Simulation summary

a-InGaZnO<sub>4</sub> at a low density of 5.24 g/cm³, O atom (bonded to 3 In and 1 Zn at 2.04 to 2.16 Å), melt-quench model no. 4, without defects by LAK on r2SCAN geometries (remark: such values missed their lab check; a learned potential made the glass) => quadrupole coupling C_Q of ¹⁷O -0.71 MHz
the reaction NHNH* → NHN* + H* on Ru(10-11) by harmonic transition-state theory on optB88-vdW//rev-vdW-DF2 (remark: the same calculation in rev-vdW-DF2 missed its lab check on barriers) => log10 of the forward rate constant in s⁻¹ (200 °C) 4.0, log10 of the forward rate constant in s⁻¹ (300 °C) 5.6, log10 of the forward rate constant in s⁻¹ (400 °C) 6.8, log10 of the backward rate constant in s⁻¹ (300 °C, per site at unit coverages) 3.6, log10 of the reaction probability per collision from the gas (300 °C) 0.0
amorphous HfF<sub>4</sub>, reaction HfCl* + 3 F* → Hf vacancy + HfF3Cl(g) at a top Hf atom (originally bonded to 6 F), 1.39 nm² slab cell by r2SCAN+rVV10 (remark: not checked against measurements; one site of one small amorphous model) => desorption energy of the etch product 2.99 eV
wurtzite ZnO:Al with 12.5% cation-site substitution and 6.25% of cation sites vacant for charge compensation, fully relaxed Zn<sub>39</sub>Al<sub>6</sub>O<sub>48</sub> supercell, one special quasi-random structure by r2SCAN (remark: not checked against measurements) => longitudinal sound speed along c at open circuit 6.30 km/s
Zr<sub>5</sub>Pb<sub>3</sub>Te (P6<sub>3</sub>/mcm, hexagonal), r2SCAN-relaxed structure by r2SCAN with spin–orbit coupling => mean Fermi velocity 3.49 ×10⁵ m/s
adsorbate-free Cu<sub>2</sub>O(111), ordered monolayer of the alcohol C18H38O (R-OH → RO* + H*, R = octadecyl, H* on a surface anion) by BEEF-vdW on rev-vdW-DF2 geometries (remark: this kind of calculation missed its lab check; a non-stoichiometric surface may be more stable; at one density or more, not every molecule is bonded to the surface; at one density or more, protons moved, so the layer isn't quite the equation's product; at one density or more, includes a rearrangement of the surface) => packing density with the lowest energy per molecule (out of 3.23 and 4.84) 3.23 molecules/nm²
β-gallium sesquioxide (C2/m, monoclinic), N–N defect pair (N<sub>O</sub>–N<sub>O</sub>), charge +1, spin 1/2, on the O site with 3 Ga at a mean 1.87 Å and the O site with 3 Ga at a mean 1.87 Å, about C2h symmetry, nucleus: Ga with 4 O at 1.83 to 1.86 Å, 4.16 Å from the atom with the most spin, mean of 4 alike by PBEsol on HSE06 geometries (remark: this charge is never the stable one; the isotropic part lacks core polarization) => isotropic ⁶⁹Ga hyperfine coupling a -2.97 MHz, axial ⁶⁹Ga hyperfine coupling b (A∥ = a + 2b) 0.21 MHz
*Al(CH<sub>3</sub>CH(CH<sub>2</sub>)CH<sub>3</sub>)2 + *ScI<sub>3</sub> → *Al(CH<sub>3</sub>CH(CH<sub>2</sub>)CH<sub>3</sub>)2I + *ScI<sub>2</sub> step over the Al–Sc-terminated Al<sub>3</sub>Sc (111) facet by optB88-vdW//rev-vdW-DF2 (remark: the same calculation in rev-vdW-DF2 missed its lab check; close to its periodic image, so may depend on the cell's size) => activation barrier from the separately adsorbed reactants 1.40 eV